Computed values

formula & space group & method & calculated energy gap [eV] & experimental value \\
\hline
trigonal Ba1 Na1 O4 V1 & No. 156 & HSE06 & 5.30 & - \\
RuPSe & P21/c & r2SCAN+rVV10 & 0.35 & - \\
α-CuInSe$_{2}$ & - & PBE & 0.00 & band gap = 1.0 eV (chalcopyrite, direct) \\
monoclinic F2 S2 & No. 5 & r2SCAN+D4 & 3.81 & - \\
tetragonal Au2 In4 Mg3 & No. 139 & PBE & 0.00 & - \\
cubic Pa1 Ru2 Sc1 & No. 225 & r2SCAN & 0.00 & - \\
K2PtCl6-type Rb$_{2}$ZrI$_{6}$ & - & r2SCAN+rVV10 & 1.94 & - \\
rhombohedral Mn3 Ni2 O8 & No. 166 & r2SCAN & 1.47 & - \\